With DFT (PBEsol), we obtain for Si at the Σ5 (001) twist grain boundary in fcc Ir (one solute atom per 0.74 nm²) (remark: the same calculation in r2SCAN missed its lab check) a segregation energy at the most stable site, relative to a substitutional site in bulk Ir (negative = favorable segregation) of -0.77 eV.